Q: What does r2SCAN+SOC give for Hf replacing Y (Hf_Y) in trigonal Mg3Rh2Y3Zn (space group P31m) (1/9 substitution) (remark: doubtful: it includes the strain energy of another functional's geometry)?
A: The substitutional energy is 0.61 eV.